MnPt2Cu5 (Pbam, orthorhombic) / r²SCAN / rigidity modulus 70 GPa / elastic modulus 186 GPa
VFe2B4 (Immm, orthorhombic) / GGA-PBEsol / rigidity modulus 206 GPa / elastic modulus 507 GPa
PbCl2-type BaF2 / r2SCAN+rVV10 / rigidity modulus 23 GPa / elastic modulus 62 GPa; vs measured: BaF2 (Fm-3m): Young's modulus 65.8 GPa; BaF2 (fluorite, Fm-3m): shear modulus 25.1 GPa
RaGe7N10 (Pc, monoclinic) / r²SCAN / rigidity modulus 76 GPa / elastic modulus 192 GPa
LiCd2GaTe4 (I-4, tetragonal) / r2SCAN+rVV10 / rigidity modulus 14 GPa / elastic modulus 38 GPa
Y3Zr2Sb3 (P63/mcm) / GGA-PBEsol / rigidity modulus 54 GPa / elastic modulus 134 GPa
Y3ZrRh4 (P4/mmm, tetragonal) / r²SCAN / rigidity modulus 37 GPa / elastic modulus 102 GPa
La4MgMo2O12 (P-1, triclinic) / r2SCAN+U / rigidity modulus 53 GPa / elastic modulus 137 GPa
YThZn17 (R3m, rhombohedral) / r²SCAN / rigidity modulus 66 GPa / elastic modulus 163 GPa
Zr3Ta2C5 (R-3m, rhombohedral) / r2SCAN+rVV10 / rigidity modulus 206 GPa / elastic modulus 496 GPa
cubic Zn2Ti3O8 / r²SCAN / rigidity modulus 55 GPa / elastic modulus 147 GPa
La2Zn5In (Cmcm, orthorhombic) / r²SCAN / rigidity modulus 36 GPa / elastic modulus 91 GPa
K3SiTe3 (C2/m, monoclinic) / r2SCAN+rVV10 / rigidity modulus 11 GPa / elastic modulus 26 GPa
OsS2 (Pnnm, orthorhombic) / r²SCAN / rigidity modulus 132 GPa / elastic modulus 319 GPa
AuSb (Fm-3m, cubic) / r2SCAN+rVV10 / rigidity modulus 25 GPa / elastic modulus 68 GPa
Sr2LaGaO5 (Pna21, orthorhombic) / r²SCAN / rigidity modulus 50 GPa / elastic modulus 124 GPa